{"compound": "am-InGaZnO4", "system": "O atom (bonded to 1 In, 1 Ga and 2 Zn; 2.86 Å from the defect) at an O vacancy (charge 0; the missing O was bonded to 1 In and 2 Ga; nearest metals Ga at 1.9 Å, In at 2.2 Å, Ga at 3.0 Å, In at 3.0 Å and Zn at 3.5 Å)", "method": "r²SCAN", "remark": "such values missed their lab check; a learned potential made the glass; includes a lasting rearrangement of the glass", "¹⁷O quadrupolar coupling constant C_Q [MHz]": -3.38, "EFG asymmetry parameter η": 0.16}
{"compound": "amorphous oxide with a metal composition of In:Ga:Zn = 1:1:4", "system": "O atom (bonded to 1 In and 3 Zn; 2.95 Å from the defect) at an O vacancy (charge +2; the missing O was bonded to 2 In and 2 Zn; nearest metals Zn at 2.4 Å, In at 2.4 Å, In at 2.4 Å, Zn at 2.9 Å and Zn at 3.4 Å)", "method": "r²SCAN", "remark": "such values missed their lab check; a learned potential made the glass", "¹⁷O quadrupolar coupling constant C_Q [MHz]": 2.28, "EFG asymmetry parameter η": 0.66}
{"compound": "amorphous In-Ga oxide (In:Ga = 3:1)", "system": "O atom (bonded to 4 In; 3.48 Å from the defect) at interstitial H (charge +1; as a hydroxyl; nearest metals In at 2.7 Å, In at 2.8 Å, In at 2.8 Å, Ga at 3.0 Å and In at 3.2 Å)", "method": "HSE06 on r2SCAN geometries", "remark": "such values missed their lab check; a learned potential made the glass; includes a lasting rearrangement of the glass", "¹⁷O quadrupolar coupling constant C_Q [MHz]": 2.67}
{"compound": "amorphous oxide with a metal composition of In:Ga:Zn = 3:1:1", "system": "O atom (bonded to 4 In; 2.75 Å from the defect) at an O vacancy holding one H (charge +1; as H on metal; the missing O was bonded to 1 In and 3 Zn; nearest metals Zn at 2.0 Å, Zn at 2.1 Å, Zn at 2.4 Å, In at 2.5 Å and In at 3.0 Å)", "method": "r²SCAN", "remark": "such values missed their lab check; a learned potential made the glass; the sign means little, as η is near 1", "¹⁷O quadrupolar coupling constant C_Q [MHz]": 1.41, "EFG asymmetry parameter η": 0.93}
{"compound": "amorphous In-Ga-Zn oxide (In:Ga:Zn = 3:1:2)", "system": "O atom (bonded to 3 In and 1 Zn; 2.85 Å from the defect) at interstitial H (charge -1; as H on metal; nearest metals In at 1.8 Å, Ga at 2.2 Å, Zn at 2.3 Å, In at 3.1 Å and In at 3.3 Å)", "method": "LAK on r2SCAN geometries", "remark": "such values missed their lab check; a learned potential made the glass; usually not the lowest form at this charge", "¹⁷O quadrupolar coupling constant C_Q [MHz]": -1.44}
{"compound": "amorphous oxide with a metal composition of In:Ga:Zn = 2:1:3", "system": "O atom (bonded to 2 Ga and 2 Zn at 1.93 to 2.19 Å), sample 2, generated by quenching, no defect introduced", "method": "HSE06 on r2SCAN geometries", "remark": "such values missed their lab check; a learned potential made the glass", "¹⁷O quadrupolar coupling constant C_Q [MHz]": 3.56}
{"compound": "a-In-Zn-O (cation ratio In:Zn = 2:1)", "system": "O atom (bonded to 4 In at 2.04 to 2.42 Å), sample 2, generated by quenching, no defect introduced", "method": "LAK on r2SCAN geometries", "remark": "such values missed their lab check; a learned potential made the glass", "¹⁷O quadrupolar coupling constant C_Q [MHz]": -1.82}
{"compound": "amorphous Ga-Zn oxide (Ga:Zn = 1:5)", "system": "O atom (bonded to 4 Zn; 3.55 Å from the defect) at interstitial H (charge +1; as a hydroxyl; nearest metals Zn at 2.4 Å, Zn at 2.6 Å, Zn at 2.6 Å, Zn at 3.0 Å and Ga at 3.0 Å)", "method": "r²SCAN", "remark": "such values missed their lab check; a learned potential made the glass", "¹⁷O quadrupolar coupling constant C_Q [MHz]": 3.45, "EFG asymmetry parameter η": 0.75}
{"compound": "amorphous oxide with a metal composition of In:Ga:Zn = 1:4:1", "system": "O atom (bonded to 3 Ga; 3.00 Å from the defect) at an O vacancy holding one H (charge +1; as H on metal; the missing O was bonded to 3 Ga; nearest metals Ga at 1.8 Å, Ga at 2.3 Å, Ga at 2.8 Å, Ga at 3.0 Å and Ga at 3.1 Å)", "method": "r²SCAN", "remark": "such values missed their lab check; a learned potential made the glass", "¹⁷O quadrupolar coupling constant C_Q [MHz]": 5.62, "EFG asymmetry parameter η": 0.46}
{"compound": "amorphous oxide with a metal composition of In:Ga:Zn = 1:3:6", "system": "O atom (bonded to 3 Ga and 1 Zn at 1.84 to 2.34 Å), sample 1, generated by quenching, no defect introduced", "method": "r²SCAN", "remark": "such values missed their lab check; a learned potential made the glass; the sign means little, as η is near 1", "¹⁷O quadrupolar coupling constant C_Q [MHz]": 2.34, "EFG asymmetry parameter η": 0.90}
{"compound": "am-In2O3", "system": "O atom (bonded to 4 In; 3.86 Å from the defect) at an O vacancy holding two H (charge 0; as two H on metals; the missing O was bonded to 4 In; nearest metals In at 1.8 Å, In at 2.4 Å, In at 2.5 Å, In at 3.1 Å and In at 3.7 Å)", "method": "LAK on r2SCAN geometries", "remark": "such values missed their lab check; a learned potential made the glass", "¹⁷O quadrupolar coupling constant C_Q [MHz]": -1.11}
{"compound": "amorphous oxide with a metal composition of In:Ga:Zn = 2:1:2", "system": "O atom (bonded to 2 Ga and 1 Zn; 2.93 Å from the defect) at interstitial H (charge -1; as a hydroxyl; nearest metals Zn at 2.3 Å, Ga at 2.5 Å, Ga at 2.5 Å, Zn at 2.6 Å and Zn at 2.8 Å)", "method": "r²SCAN", "remark": "such values missed their lab check; a learned potential made the glass; metals trap two of the electrons, and in HSE06 such forms are almost never as stable as charge +1", "¹⁷O quadrupolar coupling constant C_Q [MHz]": 4.61, "EFG asymmetry parameter η": 0.42}
{"compound": "amorphous oxide with a metal composition of In:Ga:Zn = 2:2:1", "system": "O atom (bonded to 1 In, 1 Ga and 1 Zn; 3.02 Å from the defect) at interstitial H (charge +1; as a hydroxyl; nearest metals Ga at 2.5 Å, In at 2.7 Å, Ga at 2.8 Å, Zn at 2.8 Å and In at 2.9 Å)", "method": "LAK on r2SCAN geometries", "remark": "such values missed their lab check; a learned potential made the glass", "¹⁷O quadrupolar coupling constant C_Q [MHz]": 3.37}
{"compound": "amorphous In-Ga-Zn oxide (In:Ga:Zn = 10:1:1)", "system": "O atom (bonded to 4 In; 3.27 Å from the defect) at an O vacancy (charge 0; the missing O was bonded to 4 In; nearest metals In at 1.9 Å, In at 2.1 Å, In at 2.3 Å, In at 2.3 Å and In at 3.4 Å)", "method": "LAK on r2SCAN geometries", "remark": "such values missed their lab check; a learned potential made the glass", "¹⁷O quadrupolar coupling constant C_Q [MHz]": 1.63}
{"compound": "amorphous oxide with a metal composition of In:Ga:Zn = 4:1:1", "system": "O atom (bonded to 3 In and 1 Zn; 3.55 Å from the defect) at interstitial H (charge -1; as a hydroxyl; nearest metals In at 2.6 Å, In at 2.6 Å, Zn at 2.7 Å, In at 2.8 Å and In at 2.8 Å)", "method": "HSE06 on r2SCAN geometries", "remark": "such values missed their lab check; a learned potential made the glass; metals trap two of the electrons, and in HSE06 such forms are almost never as stable as charge +1", "¹⁷O quadrupolar coupling constant C_Q [MHz]": -3.13}
{"compound": "a-In-Ga-O (cation ratio In:Ga = 1:5)", "system": "O atom (bonded to 3 Ga; 3.28 Å from the defect) at interstitial H (charge -1; as a hydroxyl; nearest metals Ga at 2.6 Å, Ga at 2.6 Å, Ga at 2.7 Å, Ga at 2.8 Å and Ga at 2.8 Å)", "method": "HSE06 on r2SCAN geometries", "remark": "such values missed their lab check; a learned potential made the glass; metals trap two of the electrons, and in HSE06 such forms are almost never as stable as charge +1; includes a lasting rearrangement of the glass", "¹⁷O quadrupolar coupling constant C_Q [MHz]": 4.48}